r2SCAN run on dititanium nitride (Ti2N) (P42/mnm, No. 136), migration of the Sn interstitial finished: magnetic moment of Sn (in the lowest state) = 0.0 μB, relaxation volume (in the lowest state) = 21.3 Å³, shortest Sn-Ti distance (in the lowest state) = 2.38 Å, shortest Sn-N distance (in the lowest state) = 2.80 Å
r2SCAN run on MoSi2 (I4/mmm), Sn migration by the interstitial mechanism finished: magnetic moment of Sn (in the lowest state) = 0.0 μB, relaxation volume (in the lowest state) = 28.4 Å³, shortest Sn-Si distance (in the lowest state) = 2.62 Å, shortest Sn-Mo distance (in the lowest state) = 2.66 Å
r2SCAN run on Ti5Si3 (P63/mcm), Sn migration by the vacancy mechanism, on Ti's site, paired with a vacancy of Ti finished: magnetic moment of Sn (in the lowest state) = 0.0 μB, relaxation volume (in the lowest state) = -1.2 Å³, shortest Sn-Si distance (in the lowest state) = 2.67 Å, shortest Sn-Ti distance (in the lowest state) = 3.05 Å